According to HSE06, monoclinic Ge4NiPd5 (Pm) has a N(E) within ~0.2 eV of EF of 0.162 states/eV per atom.
According to PBEsol, NbZnGa (P63/mmc) has an atomic volume of 15.2 Å³/atom.
According to PET-OMAD-S (machine-learned potential), orthorhombic AsIn2PS6 (Pmmn) has a maximum phonon frequency at Γ (simulation cell) of 609.1 cm⁻¹ and a relative energy E_rel (reference: Imm2 ordering) of 0.683 meV atom⁻¹.
At the HSE06 level, monoclinic AlLu2O6Sc (C2/m) shows a heat of formation of -3.48 eV per atom.
At the vdW-DF-cx level, CoSnH6 (R-3) (remark: doubtful: it includes the strain energy of another functional's geometry) shows a heat of formation of 0.20 eV per atom.
At the r²SCAN+D3(BJ) level, orthorhombic BrIrSe (Pmmn) (under 2 GPa) shows an atomic volume of 22.0 Å³/atom.
At the r2SCAN level, orthorhombic In2Te3 (Fddd) (remark: doubtful: it includes the strain energy of another functional's geometry) shows a heat of formation of -0.34 eV per atom. In the lab, In2Te3 (F-43m) shows a formation enthalpy of -47 kcal/mol (298 K).
At the r2SCAN level, rhombohedral GeMgN2 (R-3m) shows an electron band mass of 0.21 m₀.
According to G0W0+BSE, monoclinic C7H4BrNO (P2_1) has a ground-state direct-exciton binding energy of 1.072 eV, a lowest dipole-allowed exciton energy of 4.029 eV and a RI at 589 nm (incl. excitons) of 1.810.
According to LDA (VWN), trigonal Cd2Cl2Te (P-3m1) has a calculated E_gap of 0.00 eV.
According to HSE06@PBE, cubic F6KSb (Fm-3m) (uniaxial strain ε = +1.5% along [001]) has a calculated minimum direct band gap of 7.815 eV.
According to PBEsol, tetragonal Fe3Mn2Ni2 (I4mm) (ε_biax = -3% in the (110) plane) (remark: doubtful) has an atomic volume of 10.1 Å³/atom.
At the r2SCAN level, orthorhombic Nb3Pt8Zr (Immm) shows an atomic volume of 16.5 Å³/atom.
At the r²SCAN+rVV10 level, tetragonal CrNi2Se4 (P-42m) shows an atomic volume of 21.1 Å³/atom.
According to SevenNet-0 (machine-learned potential), orthorhombic O4ScTa (Cmmm) (uniaxial strain ε = -1% along [010]) has an energy difference ΔE with respect to the unstrained lattice of 0.884 meV atom⁻¹ and a stress along the uniaxial loading direction (positive for tension) of -2.352 GPa.
According to PET-OMat-S (machine-learned potential), rhombohedral Fe6IrSi (R-3m) (cell parameters taken from Fe6IrGa) has a Voigt–Reuss–Hill shear modulus of 61.35 GPa, a VRH-averaged elastic modulus E of 161.8 GPa, a c11 of 266.8 GPa, a c12 of 99.23 GPa, a c13 of 80.29 GPa and a c33 of 284.8 GPa.